r2SCAN+rVV10 gives a surface Si atom (bonded to 3 Si, and to S of the adsorbate; 0.2 Å below the adsorbate-free surface's top heavy atom) beside reacted H2S (split into SH (on Si) and H (on Si)) on clean Si(100)-p(2×2) with buckled dimers (adsorbed at an areal density of 0.85/nm²) (remark: other products may be lower) a d$_{min}$(Si–Si) of 2.36 angstrom, a longest Si-Si bond distance of 2.44 angstrom and a Si–S(ads) bond length of 2.16 angstrom.